AgO6PSc2 (space group No. 19) | r2SCAN+rVV10 | ΔH_f: -2.87 eV atom⁻¹